DFT results

Sc2InBN4 [R-3m] | DFT (PBEsol) (remark: doubtful: the cell is unstable against strain in DFT) | elastic constant C11 10.58 GPa | elastic constant C12 532.3 GPa | elastic constant C13 122.4 GPa | elastic constant C33 403.4 GPa | elastic constant C44 6.82 GPa
potassium sodium selenide (KNaSe) [P4/nmm], on the lattice of NaAgSe | PET-MAD-S 1.6+D3(BJ) (machine-learned potential) | elastic constant C11 79.87 GPa | elastic constant C12 65.49 GPa | elastic constant C13 64.29 GPa | elastic constant C33 73.99 GPa | elastic constant C44 -6.00 GPa
tantalum tin selenide (TaSnSe4) [P-6m2] | PBE+D3(BJ) (remark: doubtful: the cell is unstable against strain in DFT) | elastic constant C11 129.1 GPa | elastic constant C12 42.70 GPa | elastic constant C13 17.37 GPa | elastic constant C33 57.52 GPa | elastic constant C44 -58.28 GPa
Sc [Im-3m] | MACE-MPA-0 (machine-learned potential) | elastic constant C11 28.51 GPa | elastic constant C12 51.77 GPa | elastic constant C44 19.26 GPa
Sb [Fm-3m] | PET-OMat-S (machine-learned potential) | elastic constant C11 46.63 GPa | elastic constant C12 61.46 GPa | elastic constant C44 4.58 GPa
copper gallium oxide (CuGaO2) [R-3m], on the lattice of CuInO2 | r2SCAN meta-GGA | elastic constant C11 48.77 GPa | elastic constant C12 56.37 GPa | elastic constant C13 26.64 GPa | elastic constant C33 257.6 GPa | elastic constant C44 37.56 GPa
strontium titanium silicide (SrTi2Si2) [P4mm] | PET-OMat-S (machine-learned potential) | elastic constant C11 80.66 GPa | elastic constant C12 15.89 GPa | elastic constant C13 30.58 GPa | elastic constant C33 67.09 GPa | elastic constant C44 -6.96 GPa
lanthanum lutetium oxide (LaLuO3) [P3m1] | MACE-MPA-0 (machine-learned potential) (remark: doubtful: the cell is unstable against strain in DFT) | elastic constant C11 169.3 GPa | elastic constant C12 150.1 GPa | elastic constant C13 74.75 GPa | elastic constant C33 147.1 GPa | elastic constant C44 49.57 GPa
ScBN2 [P-6m2] | DFT (PBEsol) (remark: doubtful: the cell is unstable against strain in DFT) | elastic constant C11 -2474 GPa | elastic constant C12 2954 GPa | elastic constant C13 110.9 GPa | elastic constant C33 279.6 GPa | elastic constant C44 116.1 GPa
aluminum antimonide (AlSb) [I-4m2] | DFT (PBEsol) (remark: doubtful: the cell is unstable against strain in DFT) | elastic constant C11 61.93 GPa | elastic constant C12 108.9 GPa | elastic constant C13 38.89 GPa | elastic constant C33 109.4 GPa | elastic constant C44 23.06 GPa
PbGeP2 [R3m] | PBE+D3(BJ) | elastic constant C11 81.06 GPa | elastic constant C12 20.53 GPa | elastic constant C13 6.17 GPa | elastic constant C33 38.78 GPa | elastic constant C44 -9.80 GPa
body-centered cubic Ti | GFN1-xTB (tight binding) (remark: doubtful: the cell is unstable against strain in DFT) | elastic constant C11 107.4 GPa | elastic constant C12 153.1 GPa | elastic constant C44 93.82 GPa